Compound  Symmetry  System  Functional  Remark  Result
LiS₂Sm  R-3m, #166  +3.38% shear deformation between [0001] and [11-20]  SevenNet-0 (machine-learned potential)  -  ΔE vs. the undeformed cell 0.884 meV/atom; tangential stress 0.405 GPa
Li2O  Fm-3m  +0.8% biaxial strain in the (110) plane  PBEsol  -  ΔE vs. the undeformed cell 0.609 meV/atom; average in-plane stress (σxx + σyy)/2 (tensile > 0) 1.503 GPa
CuAu-ordered AlCuSe₂  P-4m2, #115  uniaxially strained by +1.6% along [110]  vdW-DF-cx  doubtful: differences from other cells or methods may come from unequal k-meshes, smearings or other settings  ΔE vs. the undeformed cell 0.757 meV/atom
ordered GaP₀.₂As₀.₆Sb₀.₂  R3m, #160  uniaxially strained by +2.25% along [11-20]  PBEsol  -  ΔE vs. the undeformed cell 3.217 meV/atom; uniaxial tensile stress (negative in compression) 2.109 GPa
As₂AuBa₂Li  P-6m2, #187  -1% (10-10) biaxial strain  HSE06  -  ΔE vs. the undeformed cell 1.623 meV/atom; average in-plane stress (σxx + σyy)/2 (tensile > 0) -0.990 GPa
scheelite-type ScVO4  I41/a  +1.5% biaxial strain in the (001) plane, other dimensions held  MS-B86bl  -  ΔE vs. the undeformed cell 4.775 meV/atom; average in-plane stress (σxx + σyy)/2 (tensile > 0) 5.573 GPa
Cd2HgZnTe4  P3m1  +6.75% shear strain between [0001] and [11-20]  Stillinger-Weber (force field)  -  ΔE vs. the undeformed cell 7.426 meV/atom; tangential stress 1.103 GPa
ordered Cd₀.₂₅Zn₀.₇₅Se₀.₅Te₀.₅  Cm, #8  (001) biaxial strain, ε∥ = +3.6%, ε⊥ = 0  r2SCAN  -  ΔE vs. the undeformed cell 24.10 meV/atom; average in-plane stress (σxx + σyy)/2 (tensile > 0) 3.651 GPa
As₂NaO₇Y  C2, #5  uniaxially strained by -1% along [100]  r2SCAN  -  ΔE vs. the undeformed cell 0.411 meV/atom; uniaxial tensile stress (negative in compression) -0.912 GPa
Br₂ClInMg  P4/mmm, #123  uniaxially strained by +1% along [110]  LAK  -  ΔE vs. the undeformed cell 0.286 meV/atom; uniaxial tensile stress (negative in compression) 0.379 GPa
As₂BaGeO₈  C2/m, #12  -2% (001) biaxial strain  PET-MAD-S 1.6 (machine-learned potential)  -  ΔE vs. the undeformed cell 7.017 meV/atom; average in-plane stress (σxx + σyy)/2 (tensile > 0) -4.115 GPa
Al₂GeTe  I-42d, #122  +0.75% shear deformation between [100] and [001]  PET-MAD-S 1.6 (machine-learned potential)  -  ΔE vs. the undeformed cell 0.178 meV/atom; tangential stress 0.302 GPa
ordered AlP₀.₆As₀.₄  R3m, #160  -2.4% (0001) biaxial strain  r2SCAN  -  ΔE vs. the undeformed cell 15.42 meV/atom; average in-plane stress (σxx + σyy)/2 (tensile > 0) -4.948 GPa
15R-ZnS  R3m  -0.8% biaxial strain in the (0001) plane  PET-OMAD-S (machine-learned potential)  -  ΔE vs. the undeformed cell 1.240 meV/atom; average in-plane stress (σxx + σyy)/2 (tensile > 0) -1.306 GPa
ordered Cd₀.₄Hg₀.₆S₀.₆Se₀.₄  Imm2, #44  -2.4% (001) biaxial strain  PET-OMat-S (machine-learned potential)  -  ΔE vs. the undeformed cell 4.447 meV/atom; average in-plane stress (σxx + σyy)/2 (tensile > 0) -1.059 GPa
Al₂B₃N₅  Imm2, #44  (001) biaxial strain, ε∥ = +2%, ε⊥ = 0  PBEsol  -  ΔE vs. the undeformed cell 11.51 meV/atom; average in-plane stress (σxx + σyy)/2 (tensile > 0) 12.06 GPa